First-principles data

BaCaAs2 (space group P-62m) by PET-OMat-S (machine-learned potential) => arithmetic mean of the Voigt and Reuss shear moduli 18.45 GPa, modulus of elasticity (Hill average) 47.58 GPa, c11 59.13 GPa, c12 23.55 GPa, c13 26.40 GPa, c33 70.06 GPa
ScRbTe₂ (space group #166) by PET-OMat-S (machine-learned potential) => arithmetic mean of the Voigt and Reuss shear moduli 17.56 GPa, modulus of elasticity (Hill average) 43.85 GPa, c11 53.35 GPa, c12 14.67 GPa, c13 18.00 GPa, c33 53.40 GPa